First-principles data

PET-MAD-S 1.6+D3(BJ) (machine-learned potential) run on Ca2Al2Te5 (P-3m1) (remark: without LO-TO splitting) finished: highest Γ-point phonon frequency = 414 1/cm
r²SCAN run on TiO2 (P6222), started as P6222 finished: formation energy = -3.22 eV per atom [expt.: TiO2 (phase not stated): formation enthalpy -944.7 kJ/mol, or -3.264 eV/atom (298 K)]
PBEsol run on Pb4GeS5 (I4) finished: mean atomic volume = 24.6 Å³/atom
MS2 run on SrC6 (Pm-3m), on the lattice of SrB6 finished: average DOS within approximately ±0.2 eV of the Fermi level = 0.351 states/eV per atom
PBEsol run on B6NAs5 (Pmm2) finished: mean atomic volume = 12.2 Å³/atom
rVV10 run on C14H24N2NiO15P4 (C2/c) finished: maximum spin magnetic moment on a single atom = 1.592 Bohr magnetons
r²SCAN run on Ti2CrPt9 (P4/mmm), -3% biaxial strain in the (110) plane, other dimensions held finished: average DOS within approximately ±0.4 eV of the Fermi level = 0.587 states/eV per atom, degree of spin polarisation around EF = 38.49 %, maximum spin magnetic moment on a single atom = 3.338 Bohr magnetons
PBEsol run on Ga6AlN3Sb4 (R3m) finished: mean atomic volume = 20.5 Å³/atom